First-principles data

aqueous Si–O scission in a SiF₃-OSi(OH)₃ cluster used to model SiO₂ (H2O as the attacking species, H₂PO₄⁻ as the assisting anion), 3 additional explicit H₂O, etchant at 1 mol L⁻¹, associative reaction path / ωB97M-V/SMD//B3LYP-D4 (remark: this method missed its lab check; a lower path may exist) / electronic part (gas phase) of the Gibbs activation barrier at 25 °C: 115.1 kJ mol⁻¹ / implicit solvation contribution to the free energy barrier at 25 °C: -65.6 kJ mol⁻¹ / contribution of the zero-point energy change to the free energy of activation at 25 °C: -1.8 kJ mol⁻¹ / thermal enthalpy contribution to the Gibbs free energy of activation at 25 °C: 1.3 kJ mol⁻¹ / entropic component of the activation free energy (−TΔS, 25 °C): -3.4 kJ mol⁻¹